Within DFT (r2SCAN), substitutional Ga on the Ti site in cubic strontium titanium oxide (Pm-3m) is found to have a Bader charge of the Ga atom (defect charge +1) of 2.04 e and a Bader charge of the Ga atom (defect charge -1) of 2.03 e.
chlorine at the coincidence-lattice interface between Mo(110) and the N-terminated (000-1) face of wurtzite-structure AlN (one solute per 0.84 nm² of interface, lattice-matched at 6:5 surface cells with a 19.5° twist, mismatch strain of 1.4% and -0.6% taken up by AlN) was studied in DFT (r2SCAN) (remark: this method missed its lab check; an idealized interface, with no sites tried inside the AlN), where its Rice-Wang change in the work of separation per solute atom (negative if embrittling) (solute on the Mo fracture surface) equals -3.42 eV and its change in the work of separation per area (solute on the Mo fracture surface) equals -0.65 J/m².